With r2SCAN+rVV10//rev-vdW-DF2, we obtain for the reaction CH3OH* → CH3* + OH* on Ru(0001) precovered with 1.3 (EtCp) per nm² (supercell area of 1.59 nm²) (remark: not checked against measurements) an energy change of the surface reaction, each species adsorbed on its own of -1.01 eV. Calculations on the reaction SiPh(OMe)3 → C9H13O3Si* + H* (by C-H scission; SiPh(OMe)3 = trimethoxy(phenyl)silane) on bare Mo(110) (1.12 nm² cell) with RPBE//r2SCAN+rVV10 (remark: not checked against measurements) yield a reaction energy with the products still adsorbed, referenced to the separated reactants of -1.42 eV.